α-cristobalite SiO2(101) with 4.9 single silanols per nm², band of the antisymmetric deformation of CH3 bonded to N (8 modes per cell) at the reacting site after the step O-H* + HfCp(NMe2)3 → O-Hf(C5H5)(NMe2)2* + HNMe2, 1.6 nm² cell
functional: rev-vdW-DF2
remark: not checked against measurements; the product may have lower forms
per-cell infrared absorption intensity for light polarized normal to the surface: 17 km/mol

bare Si(001)-2×1, band of the skeletal bend at C bonded to four Si (mixed with the motion of the slab's own bonds; one mode per cell) at the reacting site after the step Si2H6(g) → Si2H5* + H* (at the two atoms of one dimer (bare Si and bare C)), 2.4 nm² cell
functional: rev-vdW-DF2
remark: not checked against measurements; the product may have lower forms
per-cell infrared absorption intensity for light polarized normal to the surface: 0.1 km/mol

β-Si₃N₄(0001) functionalized with NH₂ at 6.0/nm² and NH at 6.0/nm², band of the antisymmetric C-H stretch of CH2 bonded to two C (mixed with the antisymmetric C-H stretch of CH2 bonded to C and Si; antisymmetric C-H stretch of CH3 bonded to C; one mode per cell) at the reacting site after the step N-H* + Si(nPr)Cl3 → N-Si(nPr)Cl2* + HCl, 1.5 nm² cell
functional: DFT (PBEsol)
remark: not checked against measurements; the product may have lower forms; rough, from few k-points
IR band intensity per simulation cell (sum over both field directions parallel to the surface): 1.9 km/mol

hydroxylated α-Al2O3(0001), with 15.3 bridging OH per nm², band of the symmetric C-H stretch of CH3 bonded to Si (2 modes per cell) at the reacting site after the step O-H* + SiMe2(NMe2)2 → O-SiMe2(NMe2)* + HNMe2, 1.4 nm² cell
functional: r²SCAN+rVV10
remark: not checked against measurements; the product may have lower forms
per-cell infrared absorption intensity for light polarized normal to the surface: 5.2 km/mol

AlN(10-10), with one NH2 on each top Al and one H on each top N, band of the symmetric N-H stretch of weakly hydrogen-bonded NH2 bonded to Al (6 modes per cell), 0.9 nm² cell
functional: r²SCAN+rVV10
remark: not checked against measurements
per-cell infrared absorption intensity for light polarized normal to the surface: 1.7 km/mol